tetragonal Pd2Be (I4/mmm, no. 139) was studied in HSE06, where its volume equals 12.4 Å³ per atom.

Within BEEF-vdW, GaBr2I (P-1) is found to have a volume of 42.1 Å³ per atom.